We ran HSE06 on SrPbSe2 (R-3m) and found that its calculated smallest direct gap is 2.138 eV and its hole mass (harmonic mean over directions) is 0.355 m_e.